compound & symmetry & system & method & remark & result \\
\hline
Al3Sc & Pm-3m, No. 221 & L12 structure, in compression along [110], other stresses relaxed & r2SCAN & past the first instability in r2SCAN & elastic strain energy per atom under a compressive strain of 30% 2526.6 meV per atom \\
W & Im-3m & ordered alloy with Ni on 1 of 16 W sites, neutral W15Ni cell of symmetry Pm-3m, in tension along [100], other stresses relaxed & r2SCAN & - & energy relative to the unstrained structure at 13.5% tensile strain 219.8 meV per atom; energy relative to the unstrained structure at 15% tensile strain 254.6 meV per atom; energy relative to the unstrained structure at 17.5% tensile strain 309.4 meV per atom \\
InN & P63mc & wurtzite structure, in shear on (0001) along [1-100], other stresses relaxed & r2SCAN & - & E_strain at shear strain γ = 1.4% 0.5 meV per atom; E_strain at shear strain γ = 3.5% 3.0 meV per atom; E_strain at shear strain γ = 7% 12.0 meV per atom; E_strain at shear strain γ = 10.5% 26.6 meV per atom; E_strain at shear strain γ = 14% 46.6 meV per atom; E_strain at shear strain γ = 17.5% 71.2 meV per atom \\
CdTe & F-43m, No. 216 & in shear on (111) along [-1-12], other stresses relaxed & r2SCAN & - & E_strain at shear strain γ = 21% 61.1 meV per atom; E_strain at shear strain γ = 24.5% 84.8 meV per atom \\
HfSi2 & Cmcm & C49 structure, axes c < a < b, in shear on (010) along [001], other stresses relaxed & r2SCAN & - & E_strain at shear strain γ = 19.2% 186.8 meV per atom; E_strain at shear strain γ = 21% 213.4 meV per atom \\
Pd2Al3 & P-3m1 & D513 structure, in shear on (10-11) along [-12-10], other stresses relaxed & r2SCAN & the indices depend on the axes' setting, which may be turned 180° about c from the usual one; past the first instability in r2SCAN & E_strain at shear strain γ = 24.5% 194.0 meV per atom; E_strain at shear strain γ = 25.7% 208.9 meV per atom; E_strain at shear strain γ = 28% 237.2 meV per atom; E_strain at shear strain γ = 31.5% 279.8 meV per atom \\
AlSb & F-43m & in shear on (111) along [-1-12], other stresses relaxed & r2SCAN & - & E_strain at shear strain γ = 1.4% 0.5 meV per atom; E_strain at shear strain γ = 3.5% 3.1 meV per atom; E_strain at shear strain γ = 7% 12.8 meV per atom; E_strain at shear strain γ = 10.5% 29.7 meV per atom; E_strain at shear strain γ = 14% 53.9 meV per atom; E_strain at shear strain γ = 17.5% 86.0 meV per atom \\
RuSi & Pm-3m & in shear on (001) along [100], other stresses relaxed & r2SCAN & past the first instability in r2SCAN & E_strain at shear strain γ = 14% 72.9 meV per atom; E_strain at shear strain γ = 17.5% 116.8 meV per atom; E_strain at shear strain γ = 21% 170.1 meV per atom; E_strain at shear strain γ = 24.5% 230.4 meV per atom; E_strain at shear strain γ = 28% 296.8 meV per atom; E_strain at shear strain γ = 31.5% 367.5 meV per atom \\